Simulation summary

crystal & symmetry & system & method & work function [eV] & experiment \\
\hline
WC-type WN(11$\bar{2}$0) surface & - & 8.6 Å film & DFT-LDA & 4.80 & WN (phase not stated): work function = 5 eV \\
Ni3Cd2Sn2 & C2/m & (110) surface, 3.9 Å film & DFT-LDA & 4.34 & - \\
HfZrC$_2$(110) surface & P4/mmm, #123 & 11.5 Å film & DFT-LDA & 4.41 & - \\
CuTiO2 & R-3m & (11-20) surface, 4.4 Å film & DFT (PBEsol) & 3.50 & - \\
AuSe(010) surface & C2/m, #12 & 5.6 Å film & DFT (PBE) & 4.72 & - \\
WCoB(001) surface & Pnma, #62 & 9.8 Å film & DFT (PBEsol) & 4.29 & - \\
ZrVN$_2$(10$\bar{1}$0) surface & R$\bar{3}$m, #166 & 3.6 Å film & DFT (PBEsol) & 3.78 & - \\
O3-LiMoO$_2$(11$\bar{2}$0) surface & - & 4.1 Å film & revPBE & 2.86 & - \\
Ba$_2$N(11$\bar{2}$0) surface & R$\bar{3}$m, #166 & 9.8 Å film & optB86b-vdW & 2.39 & - \\
HfSnSe$_4$ & C2/m, #12 & ultrathin sheet, 2 layers & PBE+D3(BJ) & 5.83 & - \\
AlAs & - & (11-20) film, about 9 Å thick, with P for the outermost As & DFT (PBEsol) & 5.22 & - \\
Ta$_2$N(110) surface & I4$_1$/amd, #141 & 6.2 Å film & DFT (PBEsol) & 3.75 & - \\